We ran r²SCAN ΔSCF on r²SCAN+rVV10 geometries on a C atom (in C2F3O2, which has no bond to the surface; bonded to 2 O and C) of reacted CF3COOH (split into C2F3O2 (with no bond to the surface) and H (on N)) on β-Si3N4(0001) with 6.0 NH2 and 6.0 NH per nm² (coverage 0.67 per nm²) (remark: its lab check passed, but had no case like this; other products may be lower; less sure, as electrons probably drifted into a level that the hole pulls down) and found that its carbon 1s ionisation energy referred to the adsorbate-free surface's vacuum level after calibration against a single measured line is 292.39 eV.